[DFT-r2SCAN] tetragonal GaAl2Sb3 in I-4m2, at 1.5 GPa: length of lattice vector a = 4.329 Å, c-axis lattice parameter = 18.31 Å, ρ = 4.733 g cm⁻³, mean NN distance = 2.646 Å, smallest first-neighbour distance of antimony = 2.641 Å, longest center-to-vertex distance in the Sb coordination polyhedron = 2.653 Å
[DFT-r2SCAN] tetragonal Ta3Mo2 in I4/mmm: length of lattice vector a = 3.231 Å, c-axis lattice parameter = 16.19 Å, ρ = 14.44 g cm⁻³, mean NN distance = 2.766 Å
[DFT-HSE06] trigonal BaCa2Br6 in P-31m: length of lattice vector a = 7.473 Å, c-axis lattice parameter = 6.970 Å, ρ = 3.433 g cm⁻³, mean NN distance = 2.944 Å, smallest first-neighbour distance of bromine = 2.905 Å, longest center-to-vertex distance in the Br coordination polyhedron = 3.253 Å
[DFT-r2SCAN] trigonal Sr2CaO3 in P-3m1: length of lattice vector a = 3.569 Å, c-axis lattice parameter = 8.763 Å, ρ = 4.523 g cm⁻³, mean NN distance = 2.511 Å
[DFT-r2SCAN] rhombohedral ZnAlPSe in R3m, +1.6% biaxial strain in the (0001) plane: length of lattice vector a = 3.983 Å, c-axis lattice parameter = 19.17 Å, ρ = 3.826 g cm⁻³, mean NN distance = 2.378 Å, smallest first-neighbour distance of zinc = 2.337 Å, longest center-to-vertex distance in the Zn coordination polyhedron = 2.481 Å
[DFT-r2SCAN] KYTe2 in R-3m: length of lattice vector a = 4.492 Å, c-axis lattice parameter = 24.52 Å, ρ = 4.456 g cm⁻³, mean NN distance = 3.210 Å, mean interatomic distance between yttrium and its 6 nearest neighbouring atoms = 3.109 Å
[r2SCAN+D3(BJ)] HfTeS4 in C2/m: length of lattice vector a = 13.34 Å, lattice constant b = 3.698 Å, c-axis lattice parameter = 6.537 Å, ρ = 5.099 g cm⁻³, mean NN distance = 2.570 Å, mean interatomic distance between sulfur and its 3 nearest neighbouring atoms = 2.599 Å
[DFT-r2SCAN] Pb3Se2Te in P21/m: length of lattice vector a = 7.702 Å, lattice constant b = 4.452 Å, c-axis lattice parameter = 10.91 Å, ρ = 8.054 g cm⁻³, mean NN distance = 3.120 Å, angle between the a and c axes of the conventional cell = 90.05 degrees
[DFT-PBEsol] orthorhombic LaInOSe2 in Aem2: length of lattice vector a = 13.32 Å, lattice constant b = 5.774 Å, c-axis lattice parameter = 5.831 Å, ρ = 6.335 g cm⁻³, mean NN distance = 2.482 Å
[DFT-r2SCAN] tetragonal Sc3AgIn2 in P4/mmm: length of lattice vector a = 3.396 Å, c-axis lattice parameter = 11.22 Å, ρ = 6.060 g cm⁻³, mean NN distance = 3.019 Å
[DFT-r2SCAN] tetragonal CsRb2ReO4 in I-4: length of lattice vector a = 6.540 Å, c-axis lattice parameter = 8.263 Å, ρ = 5.207 g cm⁻³, mean NN distance = 2.222 Å, smallest first-neighbour distance of rhenium = 1.820 Å, longest center-to-vertex distance in the Re coordination polyhedron = 1.820 Å
[DFT-r2SCAN] tetragonal Sr2MnSeO6 in I4/m (remark: not the ground state): length of lattice vector a = 5.498 Å, c-axis lattice parameter = 7.806 Å, ρ = 5.703 g cm⁻³, mean NN distance = 2.075 Å, mean interatomic distance between strontium and its 12 nearest neighbouring atoms = 2.754 Å